Calculated properties

bixbyite In2O3 (space group No. 206), nearest-neighbor Si_In–W_In pair
functional: DFT-r2SCAN
pair binding energy ((Si_In-W_In)^{4+} formed from Si_In^{+} + W_In^{3+}, positive means attraction): -0.19 eV

Ca3ZrSi2O9 (space group P21/c), La on Ca's site, site 4e at 0.12 0.17 0.09
functional: r2SCAN with HSE06 band edges
emission linewidth at 300 K for hole capture by the 0 charge state: 0.72 eV

Hf2RhIrAs2 (space group No. 6), V_Ir defect, 1b site (0.69, 0.5, 0.56), under growth conditions most favorable to the defect
functional: r2SCAN with HSE06 band edges
E_form at the VBM (q = +1): 0.68 eV
E_form at the VBM (q = 0): 1.24 eV

pyrite-type MgSe2 (space group Pa-3), Br on Se's site
functional: r2SCAN with HSE06 band edges
ZPL (h⁺ capture at q = -1): 1.38 eV
dFC (hole capture, initial charge state -1): 0.42 eV
mean energy of the phonons coupled to hole capture by a centre of charge -1: 25 meV
S (Huang–Rhys, lower bound) for h⁺ capture at q = -1: 16.7
classical barrier ΔEb for non-radiative hole capture in the -1 charge state: 0.55 eV
peak emission energy Eem for hole capture at charge -1 (if radiative): 0.96 eV